SiCl2F2 adsorbed on Si-terminated PtSi(011) (axes b < a < c) was studied in r2SCAN+rVV10//rev-vdW-DF2 (remark: the same calculation in rev-vdW-DF2 missed its lab check on binding energies), where its Gibbs free energy change on adsorption (harmonic) at 200 °C and 10 Pa equals 0.82 eV, its Gibbs free energy change on adsorption (harmonic) at 300 °C and 10 Pa equals 1.06 eV and its Gibbs free energy change on adsorption (harmonic) at 400 °C and 10 Pa equals 1.29 eV.
AlH2Cp adsorbed on Al/Sc-terminated Al3Sc(111) was studied in rev-vdW-DF2 (remark: this method missed its lab check on binding energies; some starts fell apart, so it may be short-lived), where its Gibbs free energy change on adsorption (harmonic) at 200 °C and 10 Pa equals -0.41 eV, its Gibbs free energy change on adsorption (harmonic) at 300 °C and 10 Pa equals -0.14 eV and its Gibbs free energy change on adsorption (harmonic) at 400 °C and 10 Pa equals 0.13 eV.
Within r2SCAN+rVV10//rev-vdW-DF2, adsorbed ZnF$_2$ on Rh(111) (remark: the same calculation in rev-vdW-DF2 missed its lab check on binding energies; some starts fell apart, so it may be short-lived; the slab's lower magnetic state isn't used) is found to have a Gibbs free energy change on adsorption (harmonic) at 200 °C and 10 Pa of -0.62 eV, a Gibbs free energy change on adsorption (harmonic) at 300 °C and 10 Pa of -0.41 eV and a Gibbs free energy change on adsorption (harmonic) at 400 °C and 10 Pa of -0.21 eV.
Within optB88-vdW//rev-vdW-DF2, HI adsorbed on Si-terminated ZrSi2(021) (axes c < a < b) (remark: the same calculation in rev-vdW-DF2 missed its lab check on binding energies) is found to have a Gibbs free energy change on adsorption (harmonic) at 200 °C and 10 Pa of 0.58 eV, a Gibbs free energy change on adsorption (harmonic) at 300 °C and 10 Pa of 0.80 eV and a Gibbs free energy change on adsorption (harmonic) at 400 °C and 10 Pa of 1.02 eV.
AlCpCl2 adsorbed on Al-terminated RuAl(100) was studied in r2SCAN+rVV10//rev-vdW-DF2 (remark: the same calculation in rev-vdW-DF2 missed its lab check on binding energies), where its Gibbs free energy change on adsorption (harmonic) at 200 °C and 10 Pa equals -1.05 eV, its Gibbs free energy change on adsorption (harmonic) at 300 °C and 10 Pa equals -0.77 eV and its Gibbs free energy change on adsorption (harmonic) at 400 °C and 10 Pa equals -0.50 eV.
Within r2SCAN+rVV10//rev-vdW-DF2, adsorbed MoOI on Mo(111) (remark: the same calculation in rev-vdW-DF2 missed its lab check on binding energies) is found to have a Gibbs free energy change on adsorption (harmonic) at 200 °C and 10 Pa of -5.96 eV, a Gibbs free energy change on adsorption (harmonic) at 300 °C and 10 Pa of -5.67 eV and a Gibbs free energy change on adsorption (harmonic) at 400 °C and 10 Pa of -5.37 eV.
NH3 adsorbed on Si/Ti-terminated C54-TiSi2(131) (axes a < b < c) was studied in r2SCAN+rVV10//rev-vdW-DF2 (remark: the same calculation in rev-vdW-DF2 missed its lab check on binding energies), where its Gibbs free energy change on adsorption (harmonic) at 200 °C and 10 Pa equals -0.48 eV, its Gibbs free energy change on adsorption (harmonic) at 300 °C and 10 Pa equals -0.27 eV and its Gibbs free energy change on adsorption (harmonic) at 400 °C and 10 Pa equals -0.06 eV.
CH3NCH2 adsorbed on Ni(111) was studied in r2SCAN+rVV10//rev-vdW-DF2 (remark: the same calculation in rev-vdW-DF2 missed its lab check on binding energies), where its Gibbs free energy change on adsorption (harmonic) at 200 °C and 10 Pa equals -0.19 eV, its Gibbs free energy change on adsorption (harmonic) at 300 °C and 10 Pa equals 0.08 eV and its Gibbs free energy change on adsorption (harmonic) at 400 °C and 10 Pa equals 0.35 eV.
cyclo[CH$_2$CH$_2$CH$_2$CH$_2$CH$_2$](ads) on Ru(10$\bar{1}$1) was studied in r2SCAN+rVV10//rev-vdW-DF2 (remark: the same calculation in rev-vdW-DF2 missed its lab check on binding energies), where its Gibbs free energy change on adsorption (harmonic) at 200 °C and 10 Pa equals 0.31 eV, its Gibbs free energy change on adsorption (harmonic) at 300 °C and 10 Pa equals 0.55 eV and its Gibbs free energy change on adsorption (harmonic) at 400 °C and 10 Pa equals 0.78 eV.
cyclo[CH2CH2CH2CHCH] adsorbed on N-terminated ε-TaN(10-11) was studied in r2SCAN+rVV10//rev-vdW-DF2 (remark: the same calculation in rev-vdW-DF2 missed its lab check on binding energies), where its Gibbs free energy change on adsorption (harmonic) at 200 °C and 10 Pa equals -0.98 eV, its Gibbs free energy change on adsorption (harmonic) at 300 °C and 10 Pa equals -0.69 eV and its Gibbs free energy change on adsorption (harmonic) at 400 °C and 10 Pa equals -0.41 eV.
CH$_3$F adsorbed on Ru/Si-terminated CsCl-type RuSi(110) was studied in rev-vdW-DF2 (remark: this method missed its lab check on binding energies), where its Gibbs free energy change on adsorption (harmonic) at 200 °C and 10 Pa equals 0.78 eV, its Gibbs free energy change on adsorption (harmonic) at 300 °C and 10 Pa equals 0.97 eV and its Gibbs free energy change on adsorption (harmonic) at 400 °C and 10 Pa equals 1.16 eV.
adsorbed HCl on Al/Rh-terminated RhAl(110) was studied in optB88-vdW//rev-vdW-DF2 (remark: the same calculation in rev-vdW-DF2 missed its lab check on binding energies; some starts fell apart, so it may be short-lived), where its Gibbs free energy change on adsorption (harmonic) at 200 °C and 10 Pa equals 0.64 eV, its Gibbs free energy change on adsorption (harmonic) at 300 °C and 10 Pa equals 0.83 eV and its Gibbs free energy change on adsorption (harmonic) at 400 °C and 10 Pa equals 1.01 eV.
SiH3OC(CH3)(CHC(CH3)(O)) adsorbed on Ni/Si-terminated NiSi(111) was studied in optB88-vdW//rev-vdW-DF2 (remark: the same calculation in rev-vdW-DF2 missed its lab check on binding energies; a lower, chelated state may have been missed), where its Gibbs free energy change on adsorption (harmonic) at 200 °C and 10 Pa equals -0.77 eV, its Gibbs free energy change on adsorption (harmonic) at 300 °C and 10 Pa equals -0.46 eV and its Gibbs free energy change on adsorption (harmonic) at 400 °C and 10 Pa equals -0.16 eV.
Within optB88-vdW//rev-vdW-DF2, CH$_3$Cl adsorbed at the Al-terminated γ-TiAl(110) surface (remark: the same calculation in rev-vdW-DF2 missed its lab check on binding energies) is found to have a Gibbs free energy change on adsorption (harmonic) at 200 °C and 10 Pa of 0.66 eV, a Gibbs free energy change on adsorption (harmonic) at 300 °C and 10 Pa of 0.86 eV and a Gibbs free energy change on adsorption (harmonic) at 400 °C and 10 Pa of 1.05 eV.
Within r2SCAN+rVV10//rev-vdW-DF2, Si$_3$H$_8$ adsorbed at the Si-terminated (011) face of MnP-structured RhSi, with axes b < a < c (remark: the same calculation in rev-vdW-DF2 missed its lab check on binding energies; some starts fell apart, so it may be short-lived) is found to have a Gibbs free energy change on adsorption (harmonic) at 200 °C and 10 Pa of 0.07 eV, a Gibbs free energy change on adsorption (harmonic) at 300 °C and 10 Pa of 0.38 eV and a Gibbs free energy change on adsorption (harmonic) at 400 °C and 10 Pa of 0.68 eV.
MoO2Cl2 adsorbed on Si-terminated hexagonal MoSi2(10-11) was studied in RPBE//rev-vdW-DF2 (remark: the same calculation in rev-vdW-DF2 missed its lab check on binding energies), where its Gibbs free energy change on adsorption (harmonic) at 200 °C and 10 Pa equals -0.14 eV, its Gibbs free energy change on adsorption (harmonic) at 300 °C and 10 Pa equals 0.15 eV and its Gibbs free energy change on adsorption (harmonic) at 400 °C and 10 Pa equals 0.44 eV.